According to LAK + Landauer transport, interstitial C solute at the (011) twin interface in NiSi with the MnP structure (3.01 solute atoms/nm²) (remark: the same calculation in r2SCAN missed its lab check on pure metals' clean boundaries; may not be converged) has a solute-induced increase in specific grain boundary resistance of 0.010 fΩ m², a specific resistance (resistance × area) of 1.89 fΩ m², a mean electron reflectance of 51.5 % and a Landauer conductance per unit area of 0.2717 ×10¹⁵ S/m².
At the HSE06 on r2SCAN+rVV10 geometries level, a stack of MoSe2, WSe2 and WSe2 (bottom to top) in AbA BaB AbA stacking (sites lettered from the bottom, anions in capitals, strained to a common lattice) (remark: not checked against measurements) shows a layer-projected weight of the conduction band minimum (CBM) on layer 2 from the bottom of 0.00 % and a layer-projected weight of the conduction band minimum (CBM) on layer 3 from the bottom of 0.00 %.
At the HSE06 (partly with r2SCAN force constants) + T-matrix and Boltzmann transport level, a lead substitutional on aluminum in w-aluminum nitride (charge -1, defect conc. 1E20 cm-3, w/o free-carrier scattering) (remark: the same calculation in r2SCAN missed its lab check on dopants that give free carriers; the defect's scattering is probably a little low) shows a lattice thermal conductivity perpendicular to the c axis at 300 K of 88.2 W/mK and a κ$_L$ ∥ c at 300 K of 97.0 W/mK.
According to ωB97M-V//ωB97X-D3(BJ), the gas-phase dissociative electron attachment e⁻ + W(NtBu)2(NMe2)2 → W(NtBu)(NMe2)2 + NtBu⁻ (remark: not checked against measurements) has a 0 K thermochemical threshold energy of 5.02 eV.
At the rev-vdW-DF2 level, a supported Rh_4 cluster on 1L SnS$_2$ (1T polytype) (adsorbed without reacting with the surface) (remark: the same calculation in r2SCAN+rVV10 missed its lab check; rests on an intact structure that is metastable against reacting with the surface; the flat form isn't level) shows an energy of the heaped or upright form less the flat-lying form of 1.52 eV.
At the r2SCAN+rVV10 level, a lone Co adatom on stepped Al(111) at the B step (triangular microfacet) (remark: this method missed its lab check on barriers; the adatom is metastable, as it's lower once it enters or rearranges the surface; it may sink or react before it hops; a lower route may have been missed) shows an activation energy for adatom hopping along the foot of the step of 0.584 eV.
According to r2SCAN + T-matrix and Boltzmann transport, a vanadium substitutional on aluminum in α-aluminum oxide (space group No. 167) (q = -1, S = 3/2, n$_{def}$ = 1×10²⁰ cm⁻³, without phonon–carrier scattering, orientational average) (remark: this method missed its lab check on dopants that give free carriers; the defect's scattering is probably a little low; leaves out scattering by the defect's spin or reorientation) has a relative reduction in κ$_{ph}$ (300 K) of 12 % and an excess thermal resistivity at 300 K of 3.5 m K/kW.
According to HSE06, Sr$_3$Au$_2$ (space group No. 148) (after r2SCAN structural relaxation) has a ⟨v$_F$⟩ of 4.53 ×10⁵ m/s.
At the transition-state theory on PBEsol with r2SCAN+rVV10's prefactor level, a lone iridium adatom at a B step on Ir(111) whose edge has titanium in every second site (remark: the same calculation in r2SCAN+rVV10 missed its lab check on barriers; the adatom is metastable, as it's lower once it enters or rearranges the surface; the added element's arrangement is assumed; the prefactor is assumed, and may be tenfold off; only a scale, as the barrier is under 3 kT) shows an exchange-mediated step-descent rate per path, 25 °C of 1.6e+11 s⁻¹, an exchange-mediated step-descent rate per path, 100 °C of 2.9e+11 s⁻¹, an exchange-mediated step-descent rate per path, 250 °C of 5.4e+11 s⁻¹ and an exchange-mediated step-descent rate per path, 400 °C of 7.6e+11 s⁻¹.
At the r2SCAN-D4//ωB97X-D3(BJ) level, the gas-phase silylation Pt(CH3)2(cod) + Si2H6 → Pt(SiH3)(CH3)(cod) + SiH3CH3 (cod: 1,5-cyclooctadiene) (remark: not checked against measurements) shows a ΔH$_{rxn}$ at 298 K of -85.7 kJ mol⁻¹.
At the rev-vdW-DF2 level, CH3NH2 adsorbed on Si-terminated TaSi2(10-12) shows a minimum bond length from adsorbed-species nitrogen to surface tantalum of 2.38 angstrom, a C-H bond length of the adsorbed species of 1.10 angstrom, a C-N bond length of the adsorbed species of 1.48 angstrom and a longest intra-adsorbate N-H bond length of 1.03 angstrom.
At the r2SCAN+rVV10 level, t-phase HfO$_2$ (space group P42/nmc) with 3.12 cation% Si and 3.12 cation% Ti (cell and ions relaxed to zero stress, single Hf$_{30}$SiTiO$_{64}$ SQS cell) (remark: the tetragonal cell is distorted, and is tetragonal only on average) shows an average Bader charge per Si atom of 3.31 e, an average Bader charge per Hf atom of 2.74 e, an average Bader charge per Ti atom of 2.35 e and an average Bader charge per O atom of -1.37 e.
According to ωB97M-V//PBE0-D3(BJ), the gas-phase reaction Ag(Me-amd) + H2O → Ag(OH) + HMe-amd (Me-amd: N,N'-dimethylacetamidinato) (remark: not checked against measurements) has an enthalpy of reaction at 298 K of 48.2 kJ mol⁻¹, a ΔG (298 K, 1 bar) of 43 kJ mol⁻¹, a ΔG (500 K, 1 bar) of 39 kJ mol⁻¹ and a ΔG (700 K, 1 bar) of 35 kJ mol⁻¹.
At the scalar-relativistic CCSD(T) level, a pair of neutral Sc and Sn atoms in vacuum (lowest state found, referenced to the free atoms) (remark: not checked against measurements) shows a potential energy of interaction with the atoms 2.2 Å apart of 0.266 eV and a potential energy of interaction with the atoms 2.4 Å apart of -0.803 eV.
At the r2SCAN+rVV10 level, adsorbed MoO$_2$Cl$_2$ on a bare monoclinic HfO$_2$ (001) surface (molecular adsorbate, areal density 0.95 nm⁻²) (remark: not checked against measurements; partly dissociated, with a bond stretched by over 18%; the surface is metastable, as it has a lower form; at best metastable, as a reacted form is lower in r2SCAN+rVV10; a bond of the surface opens) shows an electronic adsorption energy ΔE$_{ads}$, exothermic negative of -3.91 eV.
According to r2SCAN+rVV10, H2S adsorbed on bare 4H-SiC(11-20) (coverage 0.93 per nm², intact) (remark: at best metastable, as a reacted form is lower in r2SCAN+rVV10) has a surface distortion energy of 0.16 eV, a deformation energy of the adsorbate of 0.01 eV, an interaction energy of the deformed adsorbate and surface of -1.35 eV, an E$_{ads}$,nl (nonlocal dispersion part of the adsorption energy) of -0.19 eV, a ΔZPE of adsorption of 0.10 eV and a highest harmonic vibrational frequency of the adsorbate of 2601 cm-1.